First-principles data

| Crystal | Symmetry | Functional | Remark | Maximum zone-center phonon frequency (no LO-TO splitting) [cm-1] |
|---|---|---|---|---|
| Hf1 S8 Zr3 | P-4m2 | MACE-MPA-0 (machine-learned potential) | without LO-TO splitting | 330 |